DFT results

A freestanding sheet of BiTeCl [No. 186] (number of layers: 1) was studied in HSEsol (remark: doubtful), where its ionisation energy equals 7.4 eV.

Within HSE06@PBE, a sheet of MgSn5O6 [Pmm2] (2 layers) (remark: doubtful) is found to have an ionisation energy of 5.0 eV.

Within DFT-LDA, a neutral missing molybdenum atom (next to 3 S and 3 Se) in a sheet of Mo3S4Se2 (27-atom supercell) is found to have an ionisation energy of 5.4 eV.

The (110) facet of zinc-blende CdS (8.3 Å thick film) was studied in HSE06 hybrid DFT, where its ionisation energy equals 6.6 eV. When CdS (phase not stated) is measured, the ionisation energy is 6.7 eV (single crystal, (110) face, 1x1 surface).

Within rVV10, a freestanding sheet of GeSb2SeTe3 [No. 160] (number of layers: 1) (remark: doubtful) is found to have an ionisation energy of 5.9 eV.

A (100) thin film of ZrO2 (ca. 7 Å thick) was studied in HSE06@PBE, where its ionisation energy equals 8.7 eV.

Within DFT-LDA, the (11-20) facet of CaGaGeH [No. 156] (10.4 Å thick film) is found to have an ionisation energy of 4.3 eV.

Within r2SCAN+D3(BJ), a sheet of alpha-SnO [P4/nmm] (2 layers) is found to have an ionisation energy of 4.7 eV. As measured, SnO (P4/nmm) has an ionisation energy of 4.65 eV (film, p-type, measured in air, photoelectron spectroscopy in air).

Within DFT-LDA, the (110) facet of PbSnTe2 [No. 123] (9.6 Å thick film) is found to have an ionisation energy of 4.5 eV.

Within HSEsol, the (010) surface of In2GaSb2As [Cm] (9.0 Å film) is found to have an ionisation energy of 5.1 eV.

The (11-20) facet of GaAlAsSb [No. 156] (4.1 Å thick film) was studied in DFT-LDA, where its ionisation energy equals 5.6 eV.

Within r2SCAN meta-GGA, a sheet of WTe2 (under +1% of biaxial strain in its plane) is found to have an ionisation energy of 4.8 eV.